First-principles data

crystal; space group; theory; result
Be₄CdTe₅; No. 119; r2SCAN+rVV10; "mean Bader charge (Cd) 0.57 e; mean Bader charge (Be) 1.55 e; mean Bader charge (Te) -1.35 e"
La3Pt2Zn4; C2/m; r2SCAN; "unscreened plasma energy of free electrons 3.97 eV; least unscreened plasma energy over polarisations 3.45 eV; lowest plasmon 12.05 eV; plasmonic quality −ε1/ε2 at 633 nm 1.1; sunlight absorbed by an opaque piece 33 %; daylight through a 10 nm film 42 %"